Q: What does HSE06 on r²SCAN geometries give for a Ga atom (neighbours O at 1.80, 1.83, 1.87 and 1.91 Å; nearest metal Zn at 3.05 Å; 4.17 Å from the defect) at an O vacancy (charge +1; the missing O was bonded to 1 In, 1 Ga and 1 Zn; nearest metals Ga at 1.7 Å, Zn at 2.0 Å, In at 2.5 Å, Ga at 3.1 Å and In at 3.5 Å) in amorphous oxide with a metal composition of In:Ga:Zn = 1:3:2 (remark: not checked against measurements; a learned potential made the glass; this method's Ga and In couplings were 30 to 70% too small in two measured radicals; the isotropic part lacks core polarization; this form is never the stable one in HSE06)?
A: The isotropic hyperfine coupling a_iso of gallium-69 is 51.4 MHz, the principal value of A(⁶⁹Ga) with the smallest magnitude is 47.3 MHz, the ⁶⁹Ga hyperfine coupling Ayy (intermediate-magnitude principal value) is 47.5 MHz and the largest-magnitude principal value of the ⁶⁹Ga hyperfine tensor is 59.3 MHz.

Task: estimate the rev-vdW-DF2 result for cyclo[C(CH3)CH2CH2CHCHCH]* on Mo(110) (remark: this method missed its lab check).
Answer: surface binding energy of the adsorbate, Eb (negative if bound) -2.61 eV and formation energy relative to CH4(g) and H2(g) 4.38 eV

Q: What does HSE06-D3(BJ)//r²SCAN+rVV10 give for the reaction [C5HF6O2]* + MoO2Cl2 → Cl* + [C5HF6O2]MoO2Cl at a full inhibitor layer of hexafluoroacetylacetone (enol) (bound by Hhfac + OH* → C5HO2F6* + H2O; 2.7 per nm²), less one molecule per cell, on amorphous Al2O3 with 7.2 OH per nm² (1.11 nm² cell) (remark: not checked against measurements; one patch of a glass that a learned potential made; the slab has a lower form)?
A: The ΔE_rxn (separated reactants → separated products) is 0.95 eV.

Task: estimate the PBEsol result for polar orthorhombic (Pca21) Hf0.5Zr0.5O2 with Ga on 12.5% of the cation sites and Nb on 12.5% of the cation sites (stress-free, one quasi-random Hf12Zr12Ga4Nb4O64 cell, uniform polarization reversal with the polar and spacer layers swapping roles) (remark: not checked against measurements).
Answer: relative energy of the reversed state (initial state = 0, dopants not redistributed) 11.6 meV per formula unit and Ps = ΔP/2 along the c axis 43.9 μC cm⁻²

Task: estimate the r²SCAN+rVV10 result for tetragonal P42/nmc Hf0.5Zr0.5O2 with Y and Ta substituting 6.25% and 6.25% of the cations, respectively (stress-free, one quasi-random Hf14Zr14Y2Ta2O64 cell).
Answer: cell volume normalised by the number of cation sites 33.52 Å³

Q: What does HSE06 give for B on Si's site next to interstitial Si in diamond cubic Si (space group Fd-3m) (charge 0, spin 1/2, about Cs symmetry, nucleus: Si with 1 B at 2.02 Å and 3 Si at 2.35 to 2.38 Å, 2.02 Å from the atom with the most spin) (remark: this charge is never the stable one; the isotropic part lacks core polarization)?
A: The eigenvalue of A(²⁹Si) closest to zero is -19.5 MHz, the middle principal silicon-29 HFC value by magnitude is -20.1 MHz and the ²⁹Si principal hyperfine coupling constant of largest magnitude is -22.5 MHz.

Task: estimate the B2GP-PLYP-D3(BJ)//ωB97X-D3(BJ) result for the electron-induced dipolar dissociation of gaseous MoHCl3 into Cl⁻ and MoHCl2⁺ (remark: not checked against measurements).
Answer: thermochemical threshold Eth(0 K) 9.12 eV

Q: What does PBE0-D3(BJ)//ωB97X-D3(BJ) give for the gas-phase DEA reaction ClCO + e⁻ → CCl⁻ + O (remark: not checked against measurements)?
A: The thermochemical threshold Eth(0 K) is 6.02 eV.